Calculated properties

- Y₂AsSe (P4/mmm): r²SCAN+rVV10 transport spin polarization (negative if minority spins dominate) 0.00 %, RMS Fermi velocity v_F,rms 8.40 10⁵ m/s, minimum directional plasma frequency 4.78 eV, ρλ 17.9 10⁻¹⁶ Ω m², best-axis ρλ product 17.5 10⁻¹⁶ Ω m², ρλ figure of merit along the least favorable axis 18.1 10⁻¹⁶ Ω m²
- Li3Zn5Al3 (P3m1): r2SCAN meta-GGA transport spin polarization (negative if minority spins dominate) 0.00 %, minimum directional plasma frequency 4.98 eV, intraband plasma frequency maximised over crystal directions 6.67 eV, ρλ 11.3 10⁻¹⁶ Ω m², best-axis ρλ product 9.7 10⁻¹⁶ Ω m², ρλ figure of merit along the least favorable axis 17.3 10⁻¹⁶ Ω m²
- TlTiS₂ (thallium titanium sulfide) (P6₃/mmc): r2SCAN meta-GGA transport spin polarization (negative if minority spins dominate) 0.00 %, minimum directional plasma frequency 1.61 eV, intraband plasma frequency maximised over crystal directions 4.98 eV, ρλ 16.3 10⁻¹⁶ Ω m², best-axis ρλ product 11.6 10⁻¹⁶ Ω m², ρλ figure of merit along the least favorable axis 79.9 10⁻¹⁶ Ω m²
- Sn₂AsTe (R3̄m): r2SCAN meta-GGA transport spin polarization (negative if minority spins dominate) 0.00 %, minimum directional plasma frequency 5.75 eV, intraband plasma frequency maximised over crystal directions 6.52 eV, ρλ 11.3 10⁻¹⁶ Ω m², best-axis ρλ product 10.6 10⁻¹⁶ Ω m², ρλ figure of merit along the least favorable axis 13.2 10⁻¹⁶ Ω m²
- MgSn₃ intermetallic (Pm3̄m): r2SCAN meta-GGA transport spin polarization (negative if minority spins dominate) 0.00 %, minimum directional plasma frequency 7.28 eV, intraband plasma frequency maximised over crystal directions 7.28 eV, ρλ 12.0 10⁻¹⁶ Ω m², best-axis ρλ product 12.0 10⁻¹⁶ Ω m², ρλ figure of merit along the least favorable axis 12.0 10⁻¹⁶ Ω m²
- ordered Hf₁.₅Zr₀.₅C (R3̄m): r2SCAN meta-GGA transport spin polarization (negative if minority spins dominate) 0.00 %, minimum directional plasma frequency 2.94 eV, intraband plasma frequency maximised over crystal directions 3.76 eV, ρλ 16.4 10⁻¹⁶ Ω m², best-axis ρλ product 14.7 10⁻¹⁶ Ω m², ρλ figure of merit along the least favorable axis 21.5 10⁻¹⁶ Ω m²
- LiHf₃N₄ (lithium hafnium nitride) (Pm3̄m): r2SCAN meta-GGA transport spin polarization (negative if minority spins dominate) 0.00 %, minimum directional plasma frequency 5.35 eV, intraband plasma frequency maximised over crystal directions 5.35 eV, ρλ 17.7 10⁻¹⁶ Ω m², best-axis ρλ product 17.7 10⁻¹⁶ Ω m², ρλ figure of merit along the least favorable axis 17.7 10⁻¹⁶ Ω m²
- tantalum trifluoride (Pm3̄m): r²SCAN+rVV10 transport spin polarization (negative if minority spins dominate) 100 %, RMS Fermi velocity v_F,rms 3.50 10⁵ m/s, minimum directional plasma frequency 2.91 eV, ρλ 20.9 10⁻¹⁶ Ω m², best-axis ρλ product 20.9 10⁻¹⁶ Ω m², ρλ figure of merit along the least favorable axis 20.9 10⁻¹⁶ Ω m²